Calculated properties

Task: estimate the PET-OMat-S (machine-learned potential) result for ordered W2.5Mo0.5Ni (P-4m2).
Answer: formation energy 0.1 eV per atom

Q: What does DFT-PBEsol give for a neutral silicon monovacancy (V_Si) (site 1 of 3) in TiRu6Si5 (C2/m) (36-atom supercell, elemental reference states) (remark: doubtful)?
A: The formation energy is 1.9 eV.